{"formula": "Cs₄Au₂AsP", "sg": "Amm2", "case": "[100] axis strained uniaxially by -0.8%", "xc": "GLLB-SC", "remark": "doubtful", "average electron effective mass [m0]": 0.48}
{"formula": "C9H11ClN2O", "sg": "P-1", "xc": "HSE06+D3", "remark": "doubtful", "average electron effective mass [m0]": 4.57}
{"formula": "B₂Al₅P₇", "sg": "R3m", "case": "at 8 GPa", "xc": "PBEsol", "average electron effective mass [m0]": 0.34}
{"formula": "Pb4CdTe5", "sg": "I4/mmm", "xc": "r2SCAN", "average electron effective mass [m0]": 0.17}
{"formula": "Cd₃Hg₂Se₃TeS", "sg": "Cm", "xc": "r2SCAN", "remark": "doubtful: the gap is so narrow that the bands may be inverted", "average electron effective mass [m0]": 0.04}
{"formula": "CaAg₂GeS₃Se", "sg": "P2₁", "xc": "PBEsol", "average electron effective mass [m0]": 0.49}
{"formula": "NaHSe", "sg": "C2/m", "xc": "r2SCAN+D3(BJ)", "average electron effective mass [m0]": 0.35}
{"formula": "ordered MoSe₀.₂₅Te₁.₇₅", "sg": "P3m1", "case": "-3.6% (0001) biaxial strain", "xc": "r2SCAN+rVV10", "remark": "doubtful: two programs disagree under rev-vdW-DF2", "average electron effective mass [m0]": 0.48}